DFT results

r2SCAN run on Sr2Sc2B4O11 [P-1], (010) slab, O-terminated, with SrO beneath finished: surface energy = 0.81 J/m2
r2SCAN run on cubic In2ZnS4, (211) slab, terminated by half a plane of InS2, with ZnInS2 beneath finished: surface energy = 0.52 J/m2
r2SCAN run on Co2HoSi2 [I4/mmm], (101) slab, terminated by half a plane of Ho, with Co beneath finished: surface energy = 2.39 J/m2
r2SCAN run on Sc2CaO4 [Pnma], (001) slab, O-terminated, with O and Ca beneath finished: surface energy = 1.24 J/m2
r2SCAN run on B1 CaO, (110) slab, CaO-terminated, with CaO beneath finished: surface energy = 1.70 J/m2 [expt.: CaO (Fm-3m): mean surface energy = 1.37 J/m² (powder, 296 K, surface enthalpy from heat of solution, heat of dissolution)]
r2SCAN run on CdO [Fm-3m], (111) surface, ending in half a plane of O over Cd finished: surface energy = 1.51 J/m2 [expt.: CdO (Fm-3m): mean surface energy = 0.5 J/m² (rough surface enthalpy from heat of dissolution of powder, heat of solution calorimetry)]
r2SCAN+rVV10 run on BaIn2Te2S2 [Cccm], (011) surface, ending in Te over S finished: surface energy = 0.32 J/m2
r2SCAN run on CaZn2 [Imma], (110) surface, ending in Zn over Ca finished: surface energy = 1.06 J/m2
r2SCAN run on VTaB3 [Cmcm], (131) slab, B-terminated, with B and VB beneath finished: surface energy = 2.52 J/m2
r2SCAN run on Ba2CuP2O8 [C2/m], (100) slab, terminated by half a plane of Cu, with O beneath finished: surface energy = 0.67 J/m2
r2SCAN+U run on Ti6Ba2O13 [C2/m], (100) slab, terminated by half a plane of O, with Ba beneath finished: surface energy = 0.94 J/m2
r2SCAN+rVV10 run on B1 SrSe, (100) slab, SrSe-terminated, with SrSe beneath finished: surface energy = 0.52 J/m2
r2SCAN run on Cu3AsS4 [Pmn21], (010) surface, ending in CuAsS2 over Cu2S2 finished: surface energy = 0.34 J/m2
r2SCAN+rVV10 run on Ge2Te2S [Cmc21], (010) slab, Te-terminated, with Ge beneath finished: surface energy = 0.37 J/m2
r2SCAN run on Fe5C2 [C2/c], (001) slab, FeC-terminated, with Fe beneath finished: surface energy = 2.35 J/m2
r2SCAN run on RhYSi [Pnma], (100) slab, terminated by half a plane of Y, with Rh beneath finished: surface energy = 1.75 J/m2
r2SCAN run on GaCu2Ca2 [Immm], (011) slab, Ca-terminated, with Cu beneath finished: surface energy = 0.80 J/m2
r2SCAN+U run on CePO4 [P21/c], (001) slab, O-terminated, with 2 O beneath finished: surface energy = 0.71 J/m2
r2SCAN run on chalcopyrite AlCuS2, (110) slab, AlCuS2-terminated, with AlCuS2 beneath finished: surface energy = 0.64 J/m2
r2SCAN+rVV10 run on InGeS3 [P-31m], (0001) slab, terminated by 3 S, with Ge beneath finished: surface energy = 0.14 J/m2
r2SCAN run on HfCrCuS4 [Imma], (110) slab, terminated by half a plane of Cu, with S beneath finished: surface energy = 0.69 J/m2
r2SCAN run on NiHf3Sb7 [Pnma], (100) slab, Sb-terminated, with Sb and Ni beneath finished: surface energy = 0.82 J/m2
r2SCAN run on Ni2EuP4 [Fddd], (111) slab, Eu-terminated, with 2 P beneath finished: surface energy = 0.95 J/m2
r2SCAN+rVV10 run on C24H24Cl6Cu2N4O8 [P-1], (01-1) slab, Cl-terminated, with HCl, Cl, half a plane of C2H2, CH2 and H beneath finished: surface energy = 0.13 J/m2
r2SCAN run on Ti2InN [P63/mmc], (10-10) surface, ending in half a plane of N over Ti2In finished: surface energy = 1.89 J/m2
r2SCAN run on C14 Mg2Sr [P63/mmc], (10-11) slab, terminated by half a plane of Mg, with Mg and Sr beneath finished: surface energy = 0.68 J/m2
r2SCAN+rVV10 run on InGeSe3 [P-31m], (0001) slab, terminated by 3 Se, with Ge beneath finished: surface energy = 0.14 J/m2
r2SCAN+rVV10 run on K2NaAlP2 [Ibam], (010) surface, ending in K over P finished: surface energy = 0.27 J/m2
r2SCAN run on Sn2AlNb5 [I4/mcm], (100) slab, Nb-terminated, with Sn beneath finished: surface energy = 2.00 J/m2
r2SCAN run on tetragonal CrB [I41/amd], (112) surface, ending in B over Cr finished: surface energy = 2.96 J/m2
r2SCAN run on In5Ba5O12 [P-1], (001) slab, terminated by half a plane of O, with BaInO beneath finished: surface energy = 0.38 J/m2
r2SCAN run on LaP5 [P21/m], (010) surface, ending in 2 P over P finished: surface energy = 0.93 J/m2